Computed values

Crystal; System; Method; Remark; Result
a-HfO2 slab with 6.7 surface OH per nm²; "reaction FC6H4NH2* → FC6H4NH2 at a full inhibitor layer of FC6H4NH2 (bound by FC6H4NH2 + OH* → C6H5NF* + H2O; 3.3 per nm²), 1.19 nm² cell"; optB88-vdW//r2SCAN+rVV10; "r2SCAN+rVV10 missed its lab check on layers' densities and losses; one patch of a glass that a learned potential made; the saddle may be that of another motion"; kinetic barrier 0.37 eV
clean TiN(100); reaction LaCp3 → La(C5H5)2* + C5H5* (LaCp3 = tris(cyclopentadienyl)lanthanum), 1.16 nm² cell; r2SCAN+rVV10; "this method missed its lab check on barriers; crowded by its periodic images; the path was followed in a higher electronic state"; "transition-state energy relative to the adsorbed state 0.54 eV; TS energy relative to separated reactants -0.77 eV"